{"compound": "non-crystalline In–Ga–Zn oxide with [In]:[Ga]:[Zn] = 10:1:1", "system": "In atom (bonded to 6 O; 3.63 Å from the defect) at interstitial H (charge +1; as a hydroxyl; nearest metals In at 2.5 Å, In at 2.6 Å, Zn at 2.8 Å, In at 3.1 Å and Ga at 3.3 Å)", "method": "LAK on r2SCAN geometries", "remark": "such values missed their lab check, which had only other elements; a learned potential made the glass", "¹¹⁵In nuclear quadrupole coupling constant (C_Q) [MHz]": 204}
{"compound": "amorphous InGaZnO4 (cooled at 270 K/ps)", "system": "In atom (bonded to 5 O at 2.06 to 2.22 Å), defect-free, quenched sample 8", "method": "r2SCAN with semicore states", "remark": "such values missed their lab check, which had only other elements; a learned potential made the glass", "¹¹⁵In nuclear quadrupole coupling constant (C_Q) [MHz]": -242}
{"compound": "indium gallium oxide (amorphous, 2 In per 1 Ga)", "system": "In atom (bonded to 6 O at 2.12 to 2.45 Å), melt-quench model no. 1, without defects", "method": "LAK on r2SCAN geometries", "remark": "such values missed their lab check, which had only other elements; a learned potential made the glass", "¹¹⁵In nuclear quadrupole coupling constant (C_Q) [MHz]": 253}
{"compound": "indium gallium oxide (amorphous, 1 In per 2 Ga)", "system": "In atom (bonded to 6 O; 2.52 Å from the defect) at interstitial H (charge +1; as a hydroxyl; nearest metals Ga at 2.3 Å, In at 2.5 Å, In at 2.5 Å, Ga at 2.7 Å and Ga at 2.9 Å)", "method": "LAK on r2SCAN geometries", "remark": "such values missed their lab check, which had only other elements; a learned potential made the glass", "¹¹⁵In nuclear quadrupole coupling constant (C_Q) [MHz]": 235}